Q: What does MACE-MPA-0 (machine-learned potential) give for Sc2Ag3Ga2 (space group Cmmm)?
A: The average volume per atom is 18.6 A^3/atom.

Task: estimate the r2SCAN+D3(BJ) result for CuBi (space group Pmma).
Answer: average volume per atom 21.4 A^3/atom